First-principles data

Q: What does r²SCAN give for a Zn atom (bonded to 4 O; 3.85 Å from the defect) at an O vacancy holding two H (charge 0; as two H on metals; the missing O was bonded to 2 In and 2 Zn; nearest metals Zn at 2.1 Å, Zn at 2.2 Å, In at 2.2 Å, In at 2.5 Å and Zn at 3.5 Å) in amorphous In-Ga-Zn oxide (In:Ga:Zn = 1:1:2) (remark: such values missed their lab check; a learned potential made the glass)?
A: The QCC C_Q for Zn-67 is 18.8 MHz and the η (EFG) is 0.61.

Q: What does LAK on r2SCAN geometries give for a Zn atom (bonded to 5 O at 1.98 to 2.30 Å) in a-Ga-Zn-O (cation ratio Ga:Zn = 1:2) (pristine, quenched model 1) (remark: such values missed their lab check; a learned potential made the glass; the sign means little, as η is near 1)?
A: The QCC C_Q for Zn-67 is -14.9 MHz.

Task: estimate the HSE06 on r2SCAN geometries result for a Zn atom (bonded to 5 O; 3.11 Å from the defect) at interstitial H (charge +1; as a hydroxyl; nearest metals Zn at 2.3 Å, Zn at 2.6 Å, In at 2.6 Å, In at 2.6 Å and Ga at 2.8 Å) in amorphous In-Ga-Zn oxide (In:Ga:Zn = 5:1:3) (remark: such values missed their lab check; a learned potential made the glass).
Answer: QCC C_Q for Zn-67 17.8 MHz

Q: What does LAK on r2SCAN geometries give for a Zn atom (bonded to 5 O; 2.51 Å from the defect) at interstitial H (charge +1; as a hydroxyl; nearest metals Ga at 2.4 Å, Zn at 2.5 Å, Zn at 2.7 Å, Zn at 2.8 Å and Ga at 2.9 Å) in non-crystalline InGaZnO4 (remark: such values missed their lab check; a learned potential made the glass; includes a lasting rearrangement of the glass)?
A: The QCC C_Q for Zn-67 is 28.1 MHz.

Task: estimate the r²SCAN result for a Zn atom (bonded to 5 O; to 4 O without the defect; 3.31 Å from the defect) at an O vacancy (charge +2; the missing O was bonded to 1 In and 3 Zn; nearest metals Zn at 2.0 Å, Zn at 2.2 Å, In at 2.4 Å, Zn at 2.7 Å and Zn at 3.3 Å) in amorphous In-Zn oxide (In:Zn = 1:2) (remark: such values missed their lab check; a learned potential made the glass; includes a lasting rearrangement of the glass).
Answer: QCC C_Q for Zn-67 19.9 MHz and η (EFG) 0.61

Q: What does r²SCAN give for a Zn atom (bonded to 4 O at 1.93 to 2.08 Å) in a-In-Zn-O (cation ratio In:Zn = 1:1) (pristine, quenched model 2) (remark: such values missed their lab check; a learned potential made the glass)?
A: The QCC C_Q for Zn-67 is -16.0 MHz and the η (EFG) is 0.34.

Q: What does r²SCAN give for a Zn atom (bonded to 4 O at 1.92 to 2.11 Å) in a-InGaZnO (In:Ga:Zn = 1:3:2) (pristine, quenched model 2) (remark: such values missed their lab check; a learned potential made the glass)?
A: The QCC C_Q for Zn-67 is 27.5 MHz and the η (EFG) is 0.77.

Q: What does HSE06 on r2SCAN geometries give for a Zn atom (bonded to 4 O at 1.90 to 2.07 Å) in a-InGaZnO (In:Ga:Zn = 2:1:2) (pristine, quenched model 4) (remark: such values missed their lab check; a learned potential made the glass)?
A: The QCC C_Q for Zn-67 is -25.0 MHz.